| Formula | Space group | System | Theory | Remark | Result |
|---|---|---|---|---|---|
| GeO4Si | C222_1 | Al-on-Ge substitution (AlGe), 1 in 4 | GGA-PBE | - | net magnetic moment of the simulation cell (spin only) 1 μ_B; largest single-site spin moment (m_max) 0.191 μ_B |
| β-Si3N4 | P63/m | Al substituting for Si, 1 in 12 | PW91 | doubtful | net magnetic moment of the simulation cell (spin only) 0.356 μ_B; largest single-site spin moment (m_max) 0.112 μ_B |
| zirconium vanadium nitride Zr3VN4 | P4/mmm | Pb-on-vanadium substitution (Pb_{V}), 1 in 4 | GGA-PBE | doubtful | net magnetic moment of the simulation cell (spin only) 1.627 μ_B |
| SSeSn | P2_1/m | P-on-Se substitution (PSe), 1 in 8 | PBE+D3(BJ) | doubtful: the moment doesn't fit the electron count, so bands are partly filled on this k-mesh | net magnetic moment of the simulation cell (spin only) 0.702 μ_B; largest single-site spin moment (m_max) 0.128 μ_B |
| zinc indium gallium oxide Zn3InGaO6 | R3m | Mg-on-In substitution (MgIn), 1 in 4 | vdW-DF-cx | doubtful: a missing or small moment may come from starting with too little spin, or none | net magnetic moment of the simulation cell (spin only) 0.000 μ_B; largest single-site spin moment (m_max) 0.000 μ_B |
| magnesium chromite | Fd-3m | neutral Cr-on-Mg antisite defect (CrMg), 28-atom cell | GGA-PBE | not the ground state | net magnetic moment of the simulation cell (spin only) 28 μ_B; largest single-site spin moment (m_max) 2.907 μ_B |
| potassium magnesium hydride K2MgH4 | I4/mmm | Ca-on-K substitution (CaK), under +3.6% of biaxial strain in the (001) plane, 1 in 18 | GGA-PBEsol | doubtful | net magnetic moment of the simulation cell (spin only) 0.121 μ_B; largest single-site spin moment (m_max) 0.003 μ_B |
| Ga3SeTe2 | - | Sb-on-Te substitution (SbTe) (site 4 of 4) in a sheet, 1 in 12 | HSE | doubtful | net magnetic moment of the simulation cell (spin only) 1 μ_B |
| scandium copper indium oxide ScCu2InO4 | P-3m1 | Zn-on-Cu substitution (ZnCu), 12.5% Zn | revPBE | doubtful | net magnetic moment of the simulation cell (spin only) 0.000 μ_B; largest single-site spin moment (m_max) 0.000 μ_B |
| Al2AsP | R3m | neutral P-site vacancy (VP), under -1% of biaxial strain in the (0001) plane ({111} on the underlying cubic axes), 28-atom cell | rSCAN | - | net magnetic moment of the simulation cell (spin only) 1 μ_B; largest single-site spin moment (m_max) 0.065 μ_B |
| B2 CoFe | Pm-3m | Ru-on-Co substitution (RuCo), 6.25% Ru | GGA-PBE | - | net magnetic moment of the simulation cell (spin only) 71.47 μ_B; largest single-site spin moment (m_max) 2.794 μ_B |
| Al4AsP3 | Amm2 | Sn-on-P substitution (SnP) (site 2 of 2), 1 in 18 | GGA-PBEsol | doubtful: the moment doesn't fit the electron count, so bands are partly filled on this k-mesh | net magnetic moment of the simulation cell (spin only) 0.500 μ_B; largest single-site spin moment (m_max) 0.055 μ_B |